* Sr4Ir4Ga2SiGe in I4mm: hybrid DFT (HSE06) (remark: doubtful: it includes the strain energy of another functional's geometry) heat of formation -0.69 eV atom⁻¹
* Th2Al2C3 (thorium aluminum carbide) in No. 58: r2SCAN+SOC heat of formation -0.51 eV atom⁻¹
* Zr-Ti-Pd compound ZrTiPd in No. 107: optPBE-vdW (remark: doubtful: it includes the strain energy of another functional's geometry) heat of formation -0.45 eV atom⁻¹
* Zr-Ru-Rh-Ga compound ZrRuRhGa in No. 216: rVV10 (remark: doubtful: it includes the strain energy of another functional's geometry) heat of formation -0.71 eV atom⁻¹